| formula | case | functional | H-I distance (forming bond) [Å] | H-I Mayer bond order (forming bond) |
|---|---|---|---|---|
| saddle point for the gas-phase HfI4 + CH3SH → Hf(CH3S)I3 + HI protonolysis reaction | S = 0 pathway | ωB97X-D3(BJ) | 1.67 | 0.79 |